Calculated properties

Q: What does r2SCAN+rVV10 with independent particles and r2SCAN+rVV10's gap, where absorption reaches 1 per μm give for KSnAs [P63mc] (remark: by direct transitions alone, 0.41 eV above the indirect gap)?
A: The absorption onset (α = 1 μm⁻¹) is 1.16 eV.

Task: estimate the DFT-r2SCAN result for Zr3Ge2 [P4/mbm].
Answer: density ρ 7.14 g/cm³, energy above the convex hull of competing phases -4 meV/atom, atomisation energy per atom 5.85 eV/atom and D(E_F) 0.76 per eV per atom

Q: What does DFT-HSE06 give for BiF5 [I4/m]?
A: The calculated smallest direct band-gap energy E_g,dir is 4.72 eV, the calculated band gap including spin-orbit coupling is 4.73 eV, the density ρ is 4.60 g/cm³ and the energy above the convex hull of competing phases is -109 meV/atom.
In the lab, it shows a density of 5.4 g/cm³ (tetragonal).

Q: What does DFT-HSE06 give for CaSbI2 [P-3m1]?
A: The calculated energy band gap is 1.2 eV.

Task: estimate the DFT-r2SCAN result for Sr(N3)2 [C2/m].
Answer: calculated energy band gap 3.8 eV

Q: What does HSE06, of the electrons alone, at long wavelengths give for CaHg2B6O12 [P-1]?
A: The birefringence δ is 0.272 and the refraction index is 1.653.

Q: What does GW (G₀W₀@r2SCAN) give for HgAsS3 [P-1] (start: r²SCAN)?
A: The calculated energy band gap is 2.4 eV.

Q: What does DFT-PBEsol give for Sr2CaNiSi [P-6m2] (wavelength: 633, thickness: 10)?
A: The lowest plasma energy ħω_p over all polarisations is 0.92 eV, the principal plasma energy ratio ħω_p,mid/ħω_p,max is 1, the reflectance R at λ = 633 nm is 60 %, the plasmonic FOM (−Re ε/Im ε) at 633 nm is 0.95, the lightness index L* is 80 and the colour coordinate a* is 1.

Task: estimate the isotropic Eliashberg theory in PBEsol result for ZrCd [P4/nmm].
Answer: isotropic Eliashberg T_c 1.7 K

Q: What does PBE0 give for NaLiNb2O6 [R3]?
A: The calculated energy band gap is 5.6 eV.

Q: What does Boltzmann equation in PET-MAD, on a structure that the potential relaxed and DFT didn't give for LiAlF4 [P2_1/c] (temperature: 300)?
A: The off-diagonal fraction κ_OD/κ_L at 300 K (phonon Boltzmann transport, MLFF) is 10 %, the four-phonon scattering fraction for heat-carrying phonons at 300 K (BTE, MLIP) is 8 % and the phonon MFP at 50% of cumulative κ_L at 300 K from the Boltzmann transport equation with an MLIP is 8.8 nm.

Task: estimate the DFT-r2SCAN result for CaRh6Sb4 [P-6m2].
Answer: net magnetic moment μ 0.0 μB per atom

Task: estimate the DFT-r2SCAN result for LiCu3Ti5O6 [I4mm].
Answer: volume 10 Å³ per atom

Task: estimate the r2SCAN+D4 result for HgICl [Pmc2_1] (remark: without LO-TO splitting).
Answer: top zone-centre optical mode 245 cm⁻¹

Q: What does DFT-r2SCAN give for Ba2PbZrO6 [R-3]?
A: The density ρ is 7.29 g/cm³, the energy above the convex hull of competing phases is -5 meV/atom and the atomisation energy per atom is 5.73 eV/atom.

Q: What does r2SCAN+D4 give for HfSiSe [P4/nmm]?
A: The formation energy per atom is -1.1 eV/atom.

Task: estimate the DFT-HSE06 result for δ-Mg(BH4)2.
Answer: calculated energy band gap 6.7 eV

Q: What does PBEsol with the coupling to phonons give for Nb4C3H [Pm-3m]?
A: The Sommerfeld constant γ is 10.61 mJ/(mol K²).

Q: What does r2SCAN+rVV10 give for LiAuTe [F-43m]?
A: The energy above the convex hull of competing phases is 33 meV/atom and the D(E_F) is 0.01 per eV per atom.

Q: What does DFT-HSE06 give for YBr3 [R-3]?
A: The calculated smallest direct band-gap energy E_g,dir is 5.22 eV.

Task: estimate the DFT-HSE06 result for RbNbO2Br2 [Amm2].
Answer: calculated smallest direct band-gap energy E_g,dir 4.05 eV

Q: What does a calculation of effective masses (r2SCAN on HSE06's structure, without spin-orbit coupling) give for chalcopyrite BeCN2 [I-42d]?
A: The avg. m_h* is 0.72 mₑ, the electron density-of-states effective mass is 0.39 mₑ, the lightest principal electron mass is 0.35 mₑ, the electron effective mass in the heaviest direction is 0.49 mₑ, the energy separation to the next conduction band at the CBM is 3.85 eV and the hole DOS mass is 0.66 mₑ.

Q: What does HSE06+D3 give for Zn(NH3)I [C2/m]?
A: The calculated energy band gap is 3.2 eV.

Q: What does DFT-r2SCAN give for RbSnF3 [Pmmn]?
A: The net magnetic moment μ is 0.0 μB per atom.